{"compound": "tetragonal NaGdO2", "space_group": "I4_1/amd", "system": "(001) face, 10.6 Å thick layer", "method": "DFT-PBE", "net spin moment [μB per atom]": 1.75}